{"compound": "1T-HfS2", "system": "magnesium-for-hafnium substitution (Mg_{Hf}), at the chemical-potential limit giving the lowest formation energy, Δμ(Mg) = -3.24 eV, Δμ(Hf) = -5.1 eV (elemental references)", "method": "r2SCAN+rVV10 with HSE06 band edges", "remark": "not checked against measurements", "formation energy at the VBM for charge state 0 [eV]": 2.40, "formation energy at the VBM for charge state -2 [eV]": 3.18}